With DFT-PBEsol, we obtain for the (10$\bar{1}$0) surface of HfRe$_{2}$ (P6$_{3}$/mmc, no. 194) (13.6 Å thick film) a density of states within about 0.2 eV of the Fermi level of 0.770 states/eV per atom.
Calculations on the (010) surface of PtNiGe2 (P21/m) (3.6 Å film) with DFT-PBEsol yield a density of states within about 0.2 eV of the Fermi level of 0.515 states/eV per atom.
With DFT-PBEsol, we obtain for a (110) film of Fe$_{3}$Ni$_{2}$ (film thickness ~8 Å, {321}-oriented with respect to the parent cubic axes, Ru in place of the outermost Fe) a density of states within about 0.2 eV of the Fermi level of 1.094 states/eV per atom, a spin polarisation near the Fermi level of -30.95 % and a largest spin moment on one atom of 2.695 μB.
Calculations on the (11$\bar{2}$0) surface of FeCo$_{2}$ (P$\bar{6}$m2, no. 187) (4.9 Å thick film) with DFT-r2SCAN yield a density of states within about 0.2 eV of the Fermi level of 0.875 states/eV per atom, a spin polarisation near the Fermi level of -59.72 % and a largest spin moment on one atom of 3.088 μB.
With DFT-PBE, we obtain for a (100) film of AgIn (roughly 7 angstroms thick, using the ordered phase's crystallographic axes) a density of states within about 0.2 eV of the Fermi level of 0.428 states/eV per atom.
Calculations on a (100) film of VO2 (about 11 Å thick, with Se for the outermost O) with RPBE yield a density of states within about 0.2 eV of the Fermi level of 0.472 states/eV per atom, a spin polarisation near the Fermi level of 79.40 % and a largest spin moment on one atom of 1.320 μB.
Calculations on the (11-20) surface of PtSeTe (P3m1) (7.8 Å film) with DFT (LDA) yield a density of states within about 0.2 eV of the Fermi level of 0.675 states/eV per atom.
Calculations on Sn4Ge3 (C2/m) with DFT-PBEsol yield a density of states within about 0.2 eV of the Fermi level of 0.462 states/eV per atom.
Calculations on a (001) film of MoSi$_{2}$ (thickness ≈ 8 Å) with rSCAN yield a density of states within about 0.2 eV of the Fermi level of 0.376 states/eV per atom.
With DFT-PBE, we obtain for the (001) surface of CdIn$_{2}$ (C2/m, no. 12) (7.6 Å thick film) (remark: doubtful) a density of states within about 0.2 eV of the Fermi level of 0.640 states/eV per atom.
With DFT-PBEsol, we obtain for Te (Pm$\bar{3}$m, no. 221) a density of states within about 0.2 eV of the Fermi level of 0.569 states/eV per atom and a mean Fermi velocity of 15.76 10⁵ m/s.
Calculations on the (10$\bar{1}$0) surface of HfMnGe (P$\bar{6}$2m, no. 189) (5.7 Å thick film) with DFT-PBEsol yield a density of states within about 0.2 eV of the Fermi level of 0.922 states/eV per atom, a spin polarisation near the Fermi level of -39.61 % and a largest spin moment on one atom of 2.769 μB.
With PBE+D3(BJ), we obtain for SrAl2Si2 (P-3m1) a density of states within about 0.2 eV of the Fermi level of 0.136 states/eV per atom.
With DFT-PBE, we obtain for the (110) surface of Fe$_{2}$CoPd (P4/mmm, no. 123) (5.7 Å thick film) a density of states within about 0.2 eV of the Fermi level of 0.641 states/eV per atom and a largest spin moment on one atom of 3.086 μB.
With DFT (LDA), we obtain for the (010) surface of IrPtSi2 (Pmc21) (6.1 Å film) a density of states within about 0.2 eV of the Fermi level of 0.437 states/eV per atom.
Calculations on the (010) surface of HfTiSi$_{2}$ (Pmc2$_{1}$, no. 26) (15.4 Å thick film) with DFT (LDA) yield a density of states within about 0.2 eV of the Fermi level of 0.607 states/eV per atom.
With DFT-r2SCAN, we obtain for the (11$\bar{2}$0) surface of Ni$_{2}$AsSb (P$\bar{6}$m2, no. 187) (3.8 Å thick film) a density of states within about 0.2 eV of the Fermi level of 0.517 states/eV per atom.
Calculations on a (010) film of NiSi (about 8 Å thick, with palladium in place of the outermost nickel) with DFT-PBE yield a density of states within about 0.2 eV of the Fermi level of 0.244 states/eV per atom.
With PBE+D3(BJ), we obtain for a sheet of VSe2 (P-3m1) (3 layers) (remark: doubtful) a density of states within about 0.2 eV of the Fermi level of 0.639 states/eV per atom and a largest spin moment on one atom of 0.462 μB.
Calculations on the (010) surface of CrTaO4 (Cmmm) (9.8 Å film) with DFT-PBE yield a density of states within about 0.2 eV of the Fermi level of 0.161 states/eV per atom, a spin polarisation near the Fermi level of 99.98 % and a largest spin moment on one atom of 2.812 μB.
With DFT-r2SCAN, we obtain for the (11$\bar{2}$0) surface of BeZrB (P$\bar{6}$m2, no. 187) (6.8 Å thick film) a density of states within about 0.2 eV of the Fermi level of 0.547 states/eV per atom.
With DFT-PBEsol, we obtain for Fe$_{3}$Sn (P6$_{3}$/mmc, no. 194) a density of states within about 0.2 eV of the Fermi level of 0.661 states/eV per atom, a spin polarisation near the Fermi level of -7.67 % and a largest spin moment on one atom of 2.210 μB. Experimentally, it has an ordered moment of 2.27 μB (D0_19, for Fe, 77 K).
With optB86b-vdW, we obtain for the (001) surface of Ta$_{3}$Ge$_{4}$Si$_{2}$ (C2, no. 5) (20.0 Å thick film) a density of states within about 0.2 eV of the Fermi level of 0.548 states/eV per atom.
With DFT-PBE, we obtain for a (001) film of In (about 14 Å thick, with Sn for the outermost In) a density of states within about 0.2 eV of the Fermi level of 0.546 states/eV per atom.